Simulation summary

Sc₆BSe₅ (space group C2/m), substitutional S impurity at the Se site (site 3 of 3), on 1 of 15 sublattice sites / LDA (remark: doubtful: it includes the strain energy of another functional's geometry) / substitutional energy: -0.67 eV
SnPb₅S₅Se (space group P3m1), substitutional Cl impurity at the Se site, on 1 of 4 sublattice sites / rev-vdW-DF2 (remark: doubtful: it includes the strain energy of another functional's geometry) / substitutional energy: -0.58 eV